Simulation summary

crystal, space group, method, average DOS within approximately ±0.4 eV of the Fermi level [states/eV per atom]
tetragonal Sn4In2PdSr2, "I4/mmm, tetragonal", LDA, 0.491